DFT results

formula	symmetry	method	density of states within about 0.2 eV of the Fermi energy [states/eV per atom]	spin polarization P close to the Fermi level [%]	highest spin magnetic moment among all atomic sites [Bohr magnetons]	lab value
B2 CoFe	Pm-3m	RPBE	0.576	-47.64	2.845	ordered moment = 3.05 μB (ordered CsCl type, for Fe, approximate)